Computed values

polar orthorhombic (Pca21) ZrO2 with Mg on 3.12% of the cation sites, compensating vacancies on 1.56% of the O sites and uncompensated vacancies on 3.12% of the O sites, stress-free, one quasi-random Zr31MgO61 cell, uniform polarization reversal with oxygen crossing the cation planes, through Pbcm | r2SCAN+rVV10 (remark: this method missed its lab check; real films switch at far lower fields) | forward-switching intrinsic E<sub>c</sub>, from the steepest gradient of the energy–polarization path 12.4 MV/cm | ideal coercive field from the steepest point of the switching energy profile, backward 11.9 MV/cm
wurtzite Zn0.67Mg0.33O with Sc on 8.33% of the cation sites and compensating vacancies on 4.17% of the cation sites, stress-free, one quasi-random Zn26Mg16Sc4O48 cell, uniform polarization reversal through the layered hexagonal structure | r2SCAN+rVV10 (remark: this method missed its lab check; real films switch at far lower fields) | forward-switching intrinsic E<sub>c</sub>, from the steepest gradient of the energy–polarization path 3.8 MV/cm | ideal coercive field from the steepest point of the switching energy profile, backward 2.8 MV/cm
Ce-substituted Pca2₁ HfO<sub>2</sub>, 12.5% of cation sites, (001) film at 0% biaxial strain, one quasi-random Hf28Ce4O64 cell, uniform polarization reversal with oxygen crossing the cation planes, through Pbcm | GGA-PBEsol (remark: the same calculation in r2SCAN+rVV10 missed its lab check; real films switch at far lower fields) | forward-switching intrinsic E<sub>c</sub>, from the steepest gradient of the energy–polarization path 16.7 MV/cm | ideal coercive field from the steepest point of the switching energy profile, backward 16.7 MV/cm
indium-doped wurtzite GaN (8.33% of cation sites), (0001) film at -2% biaxial strain, one quasi-random Ga44In4N48 cell, uniform polarization reversal through the layered hexagonal structure | r2SCAN+rVV10 (remark: this method missed its lab check; real films switch at far lower fields) | forward-switching intrinsic E<sub>c</sub>, from the steepest gradient of the energy–polarization path 53.9 MV/cm | ideal coercive field from the steepest point of the switching energy profile, backward 53.7 MV/cm
Al<sub>0.75</sub>Sc<sub>0.25</sub>N (wurtzite), Zr content 6.25% of cation sites, compensating cation vacancies 2.08% of cation sites, (0001) film at +1% biaxial strain, one quasi-random Al32Sc12Zr3N48 cell, uniform polarization reversal through the layered hexagonal structure | LDA (remark: the same calculation in r2SCAN+rVV10 missed its lab check; real films switch at far lower fields) | forward-switching intrinsic E<sub>c</sub>, from the steepest gradient of the energy–polarization path 13.1 MV/cm | ideal coercive field from the steepest point of the switching energy profile, backward 12.4 MV/cm
o-ZrO<sub>2</sub> (Pca2_1) anion-codoped with N (3.12% of the anion sites) and Cl (3.12% of the anion sites), stress-free, Zr32O60N2Cl2 cell, uniform polarization reversal with the polar and spacer layers swapping roles | LDA (remark: the same calculation in r2SCAN+rVV10 missed its lab check; real films switch at far lower fields) | forward-switching intrinsic E<sub>c</sub>, from the steepest gradient of the energy–polarization path 10.9 MV/cm | ideal coercive field from the steepest point of the switching energy profile, backward 1.0 MV/cm
wurtzite AlN with Ca on 16.7% of the cation sites and Hf on 16.7% of the cation sites, (0001) film at +3% biaxial strain, one quasi-random Al32Ca8Hf8N48 cell, uniform polarization reversal through the layered hexagonal structure | r²SCAN (remark: the same calculation in r2SCAN+rVV10 missed its lab check; real films switch at far lower fields) | forward-switching intrinsic E<sub>c</sub>, from the steepest gradient of the energy–polarization path 17.9 MV/cm | ideal coercive field from the steepest point of the switching energy profile, backward 17.6 MV/cm
polar orthorhombic HfO<sub>2</sub> (space group 29) with cation-site Mg at 6.25% and compensating O vacancies on 3.12% of the O sublattice, (111) film at -2% biaxial strain, one quasi-random Hf30Mg2O62 cell, uniform polarization reversal with the polar and spacer layers swapping roles | r²SCAN (remark: the same calculation in r2SCAN+rVV10 missed its lab check; real films switch at far lower fields) | forward-switching intrinsic E<sub>c</sub>, from the steepest gradient of the energy–polarization path 10.4 MV/cm | ideal coercive field from the steepest point of the switching energy profile, backward 3.4 MV/cm
wurtzite AlN with Zn on 8.33% of the cation sites and Zr on 8.33% of the cation sites, (0001) film at -1% biaxial strain, one quasi-random Al40Zn4Zr4N48 cell, uniform polarization reversal through the layered hexagonal structure | GGA-PBEsol (remark: the same calculation in r2SCAN+rVV10 missed its lab check; real films switch at far lower fields) | forward-switching intrinsic E<sub>c</sub>, from the steepest gradient of the energy–polarization path 32.2 MV/cm | ideal coercive field from the steepest point of the switching energy profile, backward 32.5 MV/cm
polar orthorhombic (Pca21) HfO2 with Y on 6.25% of the cation sites and compensating vacancies on 1.56% of the O sites, (001) film at -1% biaxial strain, one quasi-random Hf30Y2O63 cell, uniform polarization reversal with oxygen crossing the cation planes, through Pbcm | r²SCAN (remark: the same calculation in r2SCAN+rVV10 missed its lab check; real films switch at far lower fields) | forward-switching intrinsic E<sub>c</sub>, from the steepest gradient of the energy–polarization path 19.7 MV/cm | ideal coercive field from the steepest point of the switching energy profile, backward 19.6 MV/cm
polar orthorhombic (Pca21) HfO2 with La on 6.25% of the cation sites and compensating vacancies on 1.56% of the O sites, (111) film at -2% biaxial strain, one quasi-random Hf30La2O63 cell, uniform polarization reversal through the tetragonal structure | r²SCAN (remark: the same calculation in r2SCAN+rVV10 missed its lab check; real films switch at far lower fields) | forward-switching intrinsic E<sub>c</sub>, from the steepest gradient of the energy–polarization path 9.2 MV/cm | ideal coercive field from the steepest point of the switching energy profile, backward 6.6 MV/cm
polar orthorhombic Hf<sub>0.5</sub>Zr<sub>0.5</sub>O<sub>2</sub> (space group 29) with cation-site Sr at 3.12% and compensating O vacancies on 1.56% of the O sublattice, (111) film at +3% biaxial strain, one quasi-random Zr16Hf15SrO63 cell, uniform polarization reversal with oxygen crossing the cation planes, through Pbcm | r2SCAN+rVV10 (remark: this method missed its lab check; real films switch at far lower fields) | forward-switching intrinsic E<sub>c</sub>, from the steepest gradient of the energy–polarization path 17.9 MV/cm | ideal coercive field from the steepest point of the switching energy profile, backward 16.0 MV/cm
Ce-substituted Pca2₁ Hf<sub>0.5</sub>Zr<sub>0.5</sub>O<sub>2</sub>, 6.25% of cation sites, (001) film at +3% biaxial strain, one quasi-random Hf15Zr15Ce2O64 cell, uniform polarization reversal with the polar and spacer layers swapping roles | GGA-PBEsol (remark: the same calculation in r2SCAN+rVV10 missed its lab check; real films switch at far lower fields) | forward-switching intrinsic E<sub>c</sub>, from the steepest gradient of the energy–polarization path 24.2 MV/cm | ideal coercive field from the steepest point of the switching energy profile, backward 34.1 MV/cm
ZnO (wurtzite), Y content 8.33% of cation sites, compensating cation vacancies 4.17% of cation sites, stress-free, one quasi-random Zn42Y4O48 cell, uniform polarization reversal through the layered hexagonal structure | GGA-PBEsol (remark: the same calculation in r2SCAN+rVV10 missed its lab check; real films switch at far lower fields) | forward-switching intrinsic E<sub>c</sub>, from the steepest gradient of the energy–polarization path 16.1 MV/cm | ideal coercive field from the steepest point of the switching energy profile, backward 17.3 MV/cm
Sn-substituted Pca2₁ Hf<sub>0.5</sub>Zr<sub>0.5</sub>O<sub>2</sub>, 6.25% of cation sites, (001) film at 0% biaxial strain, one quasi-random Hf15Zr15Sn2O64 cell, uniform polarization reversal with oxygen crossing the cation planes, through Pbcm | r²SCAN (remark: the same calculation in r2SCAN+rVV10 missed its lab check; real films switch at far lower fields) | forward-switching intrinsic E<sub>c</sub>, from the steepest gradient of the energy–polarization path 16.1 MV/cm | ideal coercive field from the steepest point of the switching energy profile, backward 16.1 MV/cm
ZrO<sub>2</sub> in the polar orthorhombic phase (space group Pca2_1, No. 29) with uncompensated V_O on 3.12% of O sites, (111) film at +2% biaxial strain, Zr32O62 cell, uniform polarization reversal with the polar and spacer layers swapping roles | LDA (remark: the same calculation in r2SCAN+rVV10 missed its lab check; real films switch at far lower fields) | forward-switching intrinsic E<sub>c</sub>, from the steepest gradient of the energy–polarization path 9.1 MV/cm | ideal coercive field from the steepest point of the switching energy profile, backward 5.5 MV/cm
wurtzite ZnO with Na on 8.33% of the cation sites and compensating vacancies on 4.17% of the O sites, stress-free, one quasi-random Zn44Na4O46 cell, uniform polarization reversal through the layered hexagonal structure | r²SCAN (remark: the same calculation in r2SCAN+rVV10 missed its lab check; real films switch at far lower fields) | forward-switching intrinsic E<sub>c</sub>, from the steepest gradient of the energy–polarization path 16.9 MV/cm | ideal coercive field from the steepest point of the switching energy profile, backward 17.5 MV/cm
polar orthorhombic (Pca21) ZrO<sub>2</sub> with Ga on 3.12% of the cation sites and V on 3.12% of the cation sites, stress-free, one quasi-random Zr30GaVO64 cell, uniform polarization reversal through the tetragonal structure | r2SCAN+rVV10 (remark: this method missed its lab check; real films switch at far lower fields) | forward-switching intrinsic E<sub>c</sub>, from the steepest gradient of the energy–polarization path 8.0 MV/cm | ideal coercive field from the steepest point of the switching energy profile, backward 6.6 MV/cm
polar orthorhombic ZrO<sub>2</sub> (space group 29) with cation-site La at 6.25% and compensating O vacancies on 1.56% of the O sublattice, (001) film at 0% biaxial strain, one quasi-random Zr30La2O63 cell, uniform polarization reversal through the tetragonal structure | GGA-PBEsol (remark: the same calculation in r2SCAN+rVV10 missed its lab check; real films switch at far lower fields) | forward-switching intrinsic E<sub>c</sub>, from the steepest gradient of the energy–polarization path 6.6 MV/cm | ideal coercive field from the steepest point of the switching energy profile, backward 3.0 MV/cm
polar orthorhombic (Pca21) HfO2 with Nd on 6.25% of the cation sites and compensating vacancies on 1.56% of the O sites, (001) film at 0% biaxial strain, one quasi-random Hf30Nd2O63 cell, uniform polarization reversal through the tetragonal structure | GGA-PBEsol (remark: the same calculation in r2SCAN+rVV10 missed its lab check; the tetragonal structure is distorted; real films switch at far lower fields) | forward-switching intrinsic E<sub>c</sub>, from the steepest gradient of the energy–polarization path 16.5 MV/cm | ideal coercive field from the steepest point of the switching energy profile, backward 12.0 MV/cm
wurtzite GaN with Ca on 16.7% of the cation sites and Ti on 16.7% of the cation sites, (0001) film at 0% biaxial strain, one quasi-random Ga32Ca8Ti8N48 cell, uniform polarization reversal through the layered hexagonal structure | r2SCAN+rVV10 (remark: this method missed its lab check; real films switch at far lower fields) | forward-switching intrinsic E<sub>c</sub>, from the steepest gradient of the energy–polarization path 29.2 MV/cm | ideal coercive field from the steepest point of the switching energy profile, backward 28.4 MV/cm
polar orthorhombic ZrO<sub>2</sub> (space group 29) with cation-site Tb at 6.25% and compensating O vacancies on 1.56% of the O sublattice, stress-free, one quasi-random Zr30Tb2O63 cell, uniform polarization reversal through the tetragonal structure | LDA (remark: the same calculation in r2SCAN+rVV10 missed its lab check; real films switch at far lower fields) | forward-switching intrinsic E<sub>c</sub>, from the steepest gradient of the energy–polarization path 10.1 MV/cm | ideal coercive field from the steepest point of the switching energy profile, backward 8.8 MV/cm
polar orthorhombic (Pca21) HfO<sub>2</sub> with Al on 6.25% of the cation sites and Nb on 6.25% of the cation sites, (001) film at 0% biaxial strain, one quasi-random Hf28Al2Nb2O64 cell, uniform polarization reversal with oxygen crossing the cation planes, through Pbcm | GGA-PBEsol (remark: the same calculation in r2SCAN+rVV10 missed its lab check; real films switch at far lower fields) | forward-switching intrinsic E<sub>c</sub>, from the steepest gradient of the energy–polarization path 16.4 MV/cm | ideal coercive field from the steepest point of the switching energy profile, backward 15.4 MV/cm
polar orthorhombic (Pca21) HfO2 with Ba on 6.25% of the cation sites and compensating vacancies on 3.12% of the O sites, (001) film at -2% biaxial strain, one quasi-random Hf30Ba2O62 cell, uniform polarization reversal with oxygen crossing the cation planes, through Pbcm | r2SCAN+rVV10 (remark: this method missed its lab check; real films switch at far lower fields) | forward-switching intrinsic E<sub>c</sub>, from the steepest gradient of the energy–polarization path 20.0 MV/cm | ideal coercive field from the steepest point of the switching energy profile, backward 17.3 MV/cm